Computed values

harmonic transition-state theory on RPBE//rev-vdW-DF2 gives the elementary step Al(CH₃)₃* → Al(CH₃)₂* + CH₃* on θ-CuAl₂(001) with Al termination a lg(k_fwd/s⁻¹) at 200 °C of 8.4, a lg(k_fwd/s⁻¹) at 300 °C of 8.9, a lg(k_fwd/s⁻¹) at 400 °C of 9.3, a log10 of the site-normalized backward rate constant in s⁻¹ at unit coverages, 300 °C of 8.3 and a reactive sticking coefficient at 300 °C (log10) of -7.0. harmonic transition-state theory on rev-vdW-DF2 gives the reaction RhCp(CO)2* → Rh(cyclo[CCHCHCHCH])(CO)2* + H* on Si-terminated MnP-type RhSi(011) (axes b < a < c) (remark: this method missed its lab check on barriers) a lg(k_fwd/s⁻¹) at 200 °C of -1.1, a lg(k_fwd/s⁻¹) at 300 °C of 1.3, a lg(k_fwd/s⁻¹) at 400 °C of 3.0, a log10 of the site-normalized backward rate constant in s⁻¹ at unit coverages, 300 °C of -2.9 and a reactive sticking coefficient at 300 °C (log10) of -0.4. harmonic transition-state theory on optB88-vdW//rev-vdW-DF2 predicts that the elementary step Rh(CH₃)(PF₃)₂* → Rh(PF₃)₂* + CH₃* on RhAl(110) with mixed Al/Rh termination (remark: the same calculation in rev-vdW-DF2 missed its lab check on barriers) has a lg(k_fwd/s⁻¹) at 200 °C of 11.5, a lg(k_fwd/s⁻¹) at 300 °C of 11.7, a lg(k_fwd/s⁻¹) at 400 °C of 11.8 and a log10 of the site-normalized backward rate constant in s⁻¹ at unit coverages, 300 °C of 6.7. harmonic transition-state theory on RPBE//rev-vdW-DF2 gives the reaction SiH2Cl* → SiHCl* + H* on Cu(111) a lg(k_fwd/s⁻¹) at 200 °C of 11.2, a lg(k_fwd/s⁻¹) at 300 °C of 11.6, a lg(k_fwd/s⁻¹) at 400 °C of 11.9 and a log10 of the site-normalized backward rate constant in s⁻¹ at unit coverages, 300 °C of 11.3. harmonic transition-state theory on r2SCAN+rVV10//rev-vdW-DF2 gives the reaction Al(CH3)2* + TiCl4* → Al(CH3)2Cl* + TiCl3* on Al-terminated Al3Ti(110) (remark: the same calculation in rev-vdW-DF2 missed its lab check on barriers; may include the slab's own magnetism; further bonds break past the saddle) a base-10 logarithm of the per-site forward rate constant in s⁻¹ at 200 °C and unit coverages of 7.3, a base-10 logarithm of the per-site forward rate constant in s⁻¹ at 300 °C and unit coverages of 8.3 and a base-10 logarithm of the per-site forward rate constant in s⁻¹ at 400 °C and unit coverages of 8.9. harmonic transition-state theory on optB88-vdW//rev-vdW-DF2 gives the reaction CH2CC* + O* → CHCC* + OH* on Co(0001) (remark: the same calculation in rev-vdW-DF2 missed its lab check on barriers) a base-10 logarithm of the per-site forward rate constant in s⁻¹ at 200 °C and unit coverages of -0.1, a base-10 logarithm of the per-site forward rate constant in s⁻¹ at 300 °C and unit coverages of 2.1, a base-10 logarithm of the per-site forward rate constant in s⁻¹ at 400 °C and unit coverages of 3.7 and a log10 of the site-normalized backward rate constant in s⁻¹ at unit coverages, 300 °C of 6.1. harmonic transition-state theory on r2SCAN+rVV10//rev-vdW-DF2 gives the reaction MoH* + H* → Mo* + H2* on Si-terminated Mo3Si(110) (remark: the same calculation in rev-vdW-DF2 missed its lab check on barriers; the saddle is only one stage's, and another may be higher; DFT didn't follow the whole path) a base-10 logarithm of the per-site forward rate constant in s⁻¹ at 200 °C and unit coverages of 3.2, a base-10 logarithm of the per-site forward rate constant in s⁻¹ at 300 °C and unit coverages of 5.0, a base-10 logarithm of the per-site forward rate constant in s⁻¹ at 400 °C and unit coverages of 6.3 and a log10 of the site-normalized backward rate constant in s⁻¹ at unit coverages, 300 °C of 6.2. harmonic transition-state theory on r2SCAN+rVV10//rev-vdW-DF2 gives the reaction tmeda* → CH3N(CH3)CH2CHN(CH3)CH3* + H* on Ni/Si-terminated NiSi(010) (axes b < a < c) (tmeda: tetramethylethylenediamine) (remark: the same calculation in rev-vdW-DF2 missed its lab check on barriers) a lg(k_fwd/s⁻¹) at 200 °C of 2.9, a lg(k_fwd/s⁻¹) at 300 °C of 4.8, a lg(k_fwd/s⁻¹) at 400 °C of 6.2, a log10 of the site-normalized backward rate constant in s⁻¹ at unit coverages, 300 °C of -4.5 and a reactive sticking coefficient at 300 °C (log10) of 0.0.